[RuF3(H2O)3]⁺ dissolved in water, octahedral triplet, two unpaired electrons by ωB97M-V/SMD//B3LYP-D4 with no outer waters → intrinsic atomic orbital partial charge on ruthenium 1.87 e, average net charge per F ligand from IAO population analysis -0.55 e, IAO group charge averaged over the water ligands 0.27 e, charge of the most positive hydrogen atom in the intrinsic atomic orbital basis 0.464 e, net spin population (α − β) on Ru 1.65
[Ru(OH)3(H2O)3]⁺ dissolved in water, octahedral triplet, two unpaired electrons by ωB97M-V/SMD//B3LYP-D4 with no outer waters → intrinsic atomic orbital partial charge on ruthenium 1.66 e, IAO group charge averaged over the water ligands 0.18 e, IAO charge per coordinated OH group (avg.) -0.41 e, charge of the most positive hydrogen atom in the intrinsic atomic orbital basis 0.447 e, net spin population (α − β) on Ru 1.59
aqueous species RuF2(H2O)4²⁺, octahedral triplet, two unpaired electrons by ωB97M-V/SMD//B3LYP-D4 with no outer waters → intrinsic atomic orbital partial charge on ruthenium 1.85 e, average net charge per F ligand from IAO population analysis -0.51 e, IAO group charge averaged over the water ligands 0.29 e, charge of the most positive hydrogen atom in the intrinsic atomic orbital basis 0.467 e, net spin population (α − β) on Ru 1.64
aqueous species RuF4(OH)2²⁻, octahedral triplet, two unpaired electrons by ωB97M-V/SMD//B3LYP-D4 with no outer waters → intrinsic atomic orbital partial charge on ruthenium 1.81 e, average net charge per F ligand from IAO population analysis -0.69 e, IAO charge per coordinated OH group (avg.) -0.53 e, charge of the most positive hydrogen atom in the intrinsic atomic orbital basis 0.378 e, net spin population (α − β) on Ru 1.66
[Ru(C7H3NO4)(H2O)3]⁺ dissolved in water, distorted octahedral, doublet, ligand bound by 2 carboxyl O and 1 ring N; ligand, in any protonation state: dipicolinate by ωB97M-V/SMD//B3LYP-D4 with no outer waters → intrinsic atomic orbital partial charge on ruthenium 1.35 e, intrinsic atomic orbital charge on the dipicolinate ligand -0.98 e, IAO group charge averaged over the water ligands 0.21 e, charge of the most positive hydrogen atom in the intrinsic atomic orbital basis 0.452 e, net spin population (α − β) on Ru 0.88
[Ru(C5H7O2)(OH)(H2O)3]⁺ dissolved in water, octahedral, doublet, ligand bound by 2 carbonyl O; ligand, in any protonation state: acetylacetonate by ωB97M-V/SMD//B3LYP-D4 with no outer waters → intrinsic atomic orbital partial charge on ruthenium 1.34 e, intrinsic atomic orbital charge on the acetylacetonate ligand -0.43 e, IAO group charge averaged over the water ligands 0.21 e, net charge of the coordinated OH group in the intrinsic atomic orbital basis -0.53 e, charge of the most positive hydrogen atom in the intrinsic atomic orbital basis 0.447 e, net spin population (α − β) on Ru 0.85
aqueous species Ru(NH3)(OH)(H2O)4²⁺, six-coordinate octahedral, total spin 1/2 by ωB97M-V/SMD//B3LYP-D4 with no outer waters → intrinsic atomic orbital partial charge on ruthenium 1.32 e, intrinsic atomic orbital charge on the ammonia ligand 0.33 e, IAO group charge averaged over the water ligands 0.20 e, net charge of the coordinated OH group in the intrinsic atomic orbital basis -0.45 e, charge of the most positive hydrogen atom in the intrinsic atomic orbital basis 0.445 e, net spin population (α − β) on Ru 0.85
aqueous [RuF(OH)2(H2O)3] complex, six-coordinate octahedral, total spin 1/2 by ωB97M-V/SMD//B3LYP-D4 with no outer waters → intrinsic atomic orbital partial charge on ruthenium 1.36 e, net charge on the F ligand from IAO population analysis -0.75 e, IAO group charge averaged over the water ligands 0.17 e, IAO charge per coordinated OH group (avg.) -0.57 e, charge of the most positive hydrogen atom in the intrinsic atomic orbital basis 0.437 e, net spin population (α − β) on Ru 0.86